{"formula": "PdSn4", "sg": "Ccce", "xc": "BEEF-vdW", "DOS near E_F (about ±0.4 eV) [states/eV per atom]": 0.427}
{"formula": "Ti15PtC10", "sg": "R3m", "xc": "PBEsol", "DOS near E_F (about ±0.4 eV) [states/eV per atom]": 0.528}
{"formula": "Ti2Co3Si", "sg": "P63/mmc", "case": "Mn substituting for Ti, 1 in 12", "xc": "r2SCAN+rVV10", "DOS near E_F (about ±0.4 eV) [states/eV per atom]": 0.947, "spin polarization around the Fermi energy [%]": -24.33, "total spin magnetic moment of the cell [μB]": 7.421, "maximum spin magnetic moment on a single atom [μB]": 3.679}
{"formula": "Nb3W5", "sg": "Im-3m", "xc": "HSE06", "DOS near E_F (about ±0.4 eV) [states/eV per atom]": 0.444}
{"formula": "W2Mo2Si6GeC9", "sg": "Cm", "case": "far pair", "xc": "rev-vdW-DF2", "DOS near E_F (about ±0.4 eV) [states/eV per atom]": 0.387}
{"formula": "ordered Ta0.75Nb0.25Co2", "sg": "P-4m2", "case": "Zr substituting for Ta (next to 12 Co and 4 Ta), 1 of 6 replaced", "xc": "r2SCAN", "DOS near E_F (about ±0.4 eV) [states/eV per atom]": 0.998, "spin polarization around the Fermi energy [%]": 1.47, "total spin magnetic moment of the cell [μB]": 23.98, "maximum spin magnetic moment on a single atom [μB]": 1.509}
{"formula": "Fe5Co3", "sg": "R-3m", "case": "Ru substituting for Fe (next to 5 Co and 3 Fe), 1 of 20 replaced", "xc": "GAM", "DOS near E_F (about ±0.4 eV) [states/eV per atom]": 0.501, "spin polarization around the Fermi energy [%]": -42.89, "total spin magnetic moment of the cell [μB]": 76.41, "maximum spin magnetic moment on a single atom [μB]": 2.907}
{"formula": "MgY4Ga3", "sg": "P4/mmm", "case": "neutral missing Ga atom (site 2 of 3), 32 atoms/cell", "xc": "HSE06", "DOS near E_F (about ±0.4 eV) [states/eV per atom]": 0.522}